Calculated properties

Within HSE06+D3, BeY6I12 (Pm) (remark: relaxed again to a c axis 6% shorter than its try's) is found to have a highest Γ-point phonon frequency without LO–TO splitting (HSE06) of 599 cm⁻¹, a fraction of the total IR intensity in the strongest line (HSE06) of 27 %, an integrated molar absorption coefficient of the strongest IR line at the HSE06 level of 402 km/mol per formula unit, a ΣI_IR/V (all modes, HSE06) of 2.37 km/mol per Å³ and a frequency ω of the mode with the highest IR intensity at the HSE06 level of 599 cm⁻¹.